First-principles data

According to DFT-PBEsol, a SrO<sub>2</sub>(110) slab (Immm) (9.1 Å thick) has a calculated direct band gap of 2.363 eV.
According to optPBE-vdW, a platinum dopant on a cobalt site in Sn<sub>7</sub>Co<sub>2</sub>La<sub>3</sub> (P2/m) (sublattice concentration 1/4) has a substitution energy of -1.03 eV.
At the MS1 level, a neutral vacancy on the strontium sublattice (site 4 of 4) in Mg<sub>2</sub>Sr<sub>3</sub> (P4/mmm) (40-atom supercell) shows an average DOS within approximately ±0.4 eV of the Fermi level of 0.963 states/eV per atom.
According to DFT-r2SCAN, a neutral silver-on-gold antisite in Ag<sub>2</sub>Au<sub>3</sub>Sr (P6/mmm) (36 atoms per supercell, pure elements as reference) has a formation energy E<sub>f</sub> of 0.33 eV.